Calculated properties

Formula, Space group, Case, Functional, Remark, Result
"native oxide of tungsten, modeled as amorphous WO₃ with 4.1 OH per nm²", -, "MoCl5 adsorbed, lateral cell area: 1.46 nm²", optB88-vdW//r2SCAN+rVV10, not checked against measurements; one patch of a glass that a learned potential made, molecular adsorption energy (negative if bound) -1.45 eV
Al₂Pt, Fm-3m, "(111) surface plane, outer planes as cut: Pt/Al/Al/Pt at depths of 0.0/0.9/2.6/3.4 Å", optB88-vdW//rev-vdW-DF2, not checked against measurements, surface energy (at mid-range chemical potentials) 2.16 J/m2
hexagonal BN, -, Liᵢ defect, DD-RSH-CAM, a lower state may be missing; this method missed its lab check on levels, emission width at 300 K (hole capture at charge 0) 0.80 eV
solid Sc(iPr-guan)3, -, P-1 molecular crystal with 2 formula units in the primitive unit cell, r2SCAN+rVV10//rev-vdW-DF2, the same calculation in rev-vdW-DF2 missed its lab check on differences between like compounds; melting and decomposition are ignored, log10 of the vapor pressure in Pa (25 °C) -9.5; log10 of the vapor pressure in Pa (175 °C) -0.4; log10 of the vapor pressure in Pa (225 °C) 1.4; log10 of the vapor pressure in Pa (275 °C) 2.8; sublimation temperature at a vapor pressure of 1 Torr 523 K
"CH₃* → CH₂* + H* step on the Si-terminated RhSi(011) slab (MnP prototype, axes b < a < c)", -, -, r2SCAN+rVV10//rev-vdW-DF2, the same calculation in rev-vdW-DF2 missed its lab check, activation barrier from the adsorbed reactant 1.33 eV
gaseous SnF(OH)2, -, name: fluorodihydroxotin, ωB97M-V//ωB97X-D3(BJ), -, Sn 5s share of the extra electron's orbital in the relaxed anion 35 %; O 2p share of the extra electron's orbital in the relaxed anion 26 %; Sn 5p share of the extra electron's orbital in the relaxed anion 26 %; F 2p share of the extra electron's orbital in the relaxed anion 6 %; root-mean-square radius of the extra electron's orbital in the relaxed anion 1.9 Å
CsCl-type RuAl(110) roughened by a half-monolayer strip of its own atoms between two straight steps, -, "inter-step distance around 12.7 Å, slab cross-section 76 Å²", LAK + Boltzmann transport, the same calculation in r2SCAN missed its lab check on pure metals, "diffuseness 1 - p of electron scattering (share of drift momentum lost, 0 if specular) 0.641; added resistivity times thickness per surface of a thick film (averaged over current directions) 7.01 μΩ cm nm; added resistivity times thickness per surface of a thick film (current along [001], parallel to the steps) 1.03 μΩ cm nm; added resistivity times thickness per surface of a thick film (current along [1-10], across the steps) 13.09 μΩ cm nm"
HCHO on Si(111) terminated by one H atom per surface Si atom, -, "molecular adsorption, coverage 0.87 nm⁻²", HSE06-D3//r2SCAN+rVV10, not checked against measurements, adsorption energy (negative if bound) -0.17 eV
gaseous NbF4(OtBu), -, -, PBE0-D3(BJ), -, dipole moment 5.04 D; HOMO energy -9.68 eV; calculated HOMO-LUMO gap 7.36 eV; zero-point energy 353.9 kJ/mol; standard entropy at 298 K 481 J/(mol K); harmonic wavenumber of the strongest infrared band 1049 cm-1
Al(N(CH₃)₂)I2 on the Al-terminated γ-TiAl(110) surface, -, -, optB88-vdW//rev-vdW-DF2, "the same calculation in rev-vdW-DF2 missed its lab check on binding energies; some starts fell apart, so it may be short-lived", harmonic free energy of adsorption at 10 Pa (200 °C) -1.13 eV; harmonic free energy of adsorption at 10 Pa (300 °C) -0.83 eV; harmonic free energy of adsorption at 10 Pa (400 °C) -0.53 eV
reaction MoCl4(g) + N2H4(g) → Mo(s) + N2(g) + 4 HCl(g), -, -, ωB97M(2) with measured sublimation enthalpies, the same calculation in ωB97M-V missed its lab check, reaction enthalpy at 298 K -1.29 eV
"indium gallium oxide (amorphous, 1 In per 5 Ga)", -, "Ga atom (neighbours O at 1.81, 1.82 and 1.84 Å; nearest metal Ga at 2.74 Å; 2.36 Å from the defect) with the most spin in its sphere at an O vacancy (charge +1; the missing O was bonded to 3 Ga; nearest metals Ga at 1.8 Å, Ga at 2.2 Å, Ga at 2.4 Å, Ga at 3.4 Å and Ga at 3.5 Å)", LAK on r2SCAN geometries, not checked against measurements; a learned potential made the glass; the isotropic part lacks core polarization; this form is never the stable one in HSE06, isotropic ⁶⁹Ga hyperfine coupling 1114 MHz; principal ⁶⁹Ga hyperfine value (smallest in size) 1040 MHz; principal ⁶⁹Ga hyperfine value (middle in size) 1043 MHz; principal ⁶⁹Ga hyperfine value (largest in size) 1258 MHz
β-ZrF4(100) with one added ZrF4 unit, -, "added Zr atom (originally bonded to 6 F) carrying 2 PMe3, 1.54 nm² cell", r2SCAN+rVV10, a state may be metastable, Bader charge of the Zr atom 2.67 e; total Bader charge of the ligands 0.46 e; outward displacement of the Zr atom 0.42 Å; length of the Zr atom's shortest bond to the surface 2.08 Å; number of the Zr atom's remaining bonds to the surface 3
amorphous InGaZnO4 of low density (5.24 g/cm³), -, "O atom (bonded to 1 In and 2 Ga; 2.74 Å from the defect) at an O vacancy holding one H (charge +1; as H on metal; the missing O was bonded to 2 Ga and 1 Zn; nearest metals Ga at 1.8 Å, Zn at 2.0 Å, Ga at 2.7 Å, Zn at 3.1 Å and Zn at 3.6 Å)", r²SCAN, such values missed their lab check; a learned potential made the glass, quadrupole coupling C_Q of ¹⁷O 5.14 MHz; field-gradient asymmetry η 0.38
4H-SiC, P63mc, "vacancy of C next to a vacancy of C, in its lowest form at each charge", r²SCAN, not checked against measurements, "relaxation volume (charge +2, Fermi level at the valence band top) -1.4 Å³; relaxation volume (charge +2, Fermi level at the conduction band bottom) -0.7 Å³; slope of the formation energy with tensile biaxial strain in the (001) plane (charge +2, Fermi level at the valence band top) 212 meV/%; slope of the formation energy with tensile strain under uniaxial stress along [100] (charge +2, Fermi level at the valence band top, minimum over orientations) 29 meV/%; slope of the formation energy with tensile strain under uniaxial stress along [100] (charge +2, Fermi level at the valence band top, maximum over orientations) 113 meV/%"
fluorite-type CoSi₂, Fm-3m, "Ag–vacancy pair moving on the Co sublattice, path: the lowest for long-range travel", PBEsol, not checked against measurements, lowest principal value of the saddle's elastic dipole less the ground state's orientation average (positive if it expands the crystal) 2.3 eV; middle principal value of the saddle's elastic dipole less the ground state's orientation average (positive if it expands the crystal) 4.8 eV; highest principal value of the saddle's elastic dipole less the ground state's orientation average (positive if it expands the crystal) 9.0 eV
isolated neutral Cu–La diatomic system, -, "lowest electronic state found, unrestricted calculation", scalar-relativistic r2SCAN, -, net number of unpaired spins (1.6 Å apart) 2; net number of unpaired spins (1.8 Å apart) 2; net number of unpaired spins (2 Å apart) 2; net number of unpaired spins (2.2 Å apart) 2
gas-phase dissociative ionization e⁻ + CH2(SiMe3)2 → (CH3)3SiCHSi(CH3)3⁺ (rearranged) + H + 2 e⁻, -, parent molecule: bis(trimethylsilyl)methane, ωB97M-V//ωB97X-D3(BJ), not checked against measurements, thermochemical threshold energy at 0 K 10.16 eV
the gas-phase reaction MoO2(iPr-amd)2 → MoO(iPr-amd)2 + O, -, "iPr-amd: N,N'-diisopropylacetamidinato", r2SCAN-D4//PBE0-D3(BJ), not checked against measurements; the functionals disagree widely, bond dissociation enthalpy at 298 K 572.7 kJ/mol
ligand-exchange channel of the gas-phase NbCl₅ + SiH₃N(CH₃)₂ reaction leading to Nb(N(CH₃)₂)Cl₄ + SiH₃Cl, -, -, ωB97X-D3(BJ), -, Nb-N distance (new bond in the first product) 1.88 Å; Nb-N Mayer bond order (new bond in the first product) 1.28; Hirshfeld charge on the Nb in the first product 0.76 e; Si-Cl distance (new bond in the second product) 2.05 Å; Si-Cl Mayer bond order (new bond in the second product) 1.13; Hirshfeld charge on the Si in the second product 0.34 e
fluorite-type NiSi₂, -, Zr_Ni defect, PBEsol, it may have changed its form; not checked against measurements, change in formation energy at -2% biaxial strain in the (001) plane 226 meV; change in formation energy at +2% biaxial strain in the (001) plane -329 meV
"CF₂ on the fluorinated anatase TiO₂(101) surface, terminal F 5.2 nm⁻², bridging F 5.2 nm⁻²", -, "molecular adsorption, coverage 0.86 nm⁻²", ωB97M-V//r2SCAN+rVV10, "not checked against measurements; at best metastable, as a reacted form is lower in r2SCAN+rVV10", adsorption energy (negative if bound) -0.13 eV
CH3 on Se's site in free-standing monolayer 2H-WSe2, -, -, rev-vdW-DF2, the same atoms are lower as another defect; not checked against measurements, "formation energy when neutral (from graphite, H2 gas and solid Se) 3.08 eV"
non-crystalline SiO₂ with 4.1 surface OH groups per square nanometer, -, "trimethylaluminium adsorbed on a full inhibitor layer of acetic acid (bound by AcOH + OH* → C2H3O2* + H2O; 3.4 per nm²), lateral cell area: 1.45 nm²", HSE06-D3(BJ)//r2SCAN+rVV10, not checked against measurements; one patch of a glass that a learned potential made; the slab has a lower form, molecular adsorption energy (negative if bound) -1.18 eV
gaseous TaF3(OSiMe3), -, name: trifluoro(trimethylsiloxo)tantalum, ωB97M-V//ωB97X-D3(BJ), not checked against measurements, adiabatic ionization energy 6.32 eV
"loss of one F atom from adsorbed SiFN(CH₃)₂ to the surface, forming SiN(CH₃)₂* and F*, on Si-terminated TaSi₂(10-12)", -, -, rev-vdW-DF2, this method missed its lab check, activation barrier from the adsorbed reactant 0.96 eV
gas-phase reaction Ni(CO)3(N2) → Ni(CO)2(N2) + CO, -, -, PBE0-D3(BJ), -, Ni-C distance to the leaving ligand in the reactant 1.797 Å; total Wiberg-Mayer bond order to the leaving ligand 0.65; relaxed force constant of the bond that breaks 226 N/m; Bader charge on the leaving ligand in the reactant -0.14 e; electronic dissociation energy to unrelaxed fragments 168 kJ/mol
beta-Si₃N₄, -, "Sn_Si defect, charge -1, spin 1/2, about Cs symmetry, nucleus: Si with 4 N at 1.69 to 1.77 Å, 3.0 Å from the atom with the most spin, mean of 2 alike", HSE06, this charge is never the stable one; the isotropic part lacks core polarization, isotropic ²⁹Si hyperfine coupling a -2.18 MHz; axial ²⁹Si hyperfine coupling b (A∥ = a + 2b) -0.96 MHz
"Ir(211)-mediated conversion of Ir(cyclo[C(CH₂)CHCHCHCH])(1,3-CHD)* to Ir(1,3-CHD)* and cyclo[C(CH₂)CHCHCHCH]*", -, "chd: 1,3-cyclohexadiene", rev-vdW-DF2, this method puts whole depositions too far uphill; a pose with a barely broken bond is lower, reaction energy (each species adsorbed separately) -0.75 eV
Ge4Se3S, P-1, "interstitial Cu, an ordered alloy", HSE06, a lower state may be missing; this method missed its lab check, highest stable charge 1 e; lowest stable charge 0.00 e
TaN, Fm-3m, "randomly distributed H_N substitutional defects, 24% of N sites, equivalent to 12.0 per 100 total lattice sites", PBEsol, the perfect host distorts too, density 15.5 g/cm³; volume change from the perfect crystal with as many sites (uncertain by 0.5 points or more) -2.0 %
amorphous In-Ga-Zn oxide (In:Ga:Zn = 3:1:1), -, "O atom (bonded to 3 In; 3.92 Å from the defect) at an O vacancy holding one H (charge +1; as H on metal; the missing O was bonded to 2 In and 1 Ga; nearest metals Ga at 1.6 Å, In at 2.2 Å, In at 2.6 Å, In at 3.2 Å and In at 3.6 Å)", HSE06 on r2SCAN geometries, such values missed their lab check; a learned potential made the glass, quadrupole coupling C_Q of ¹⁷O -2.21 MHz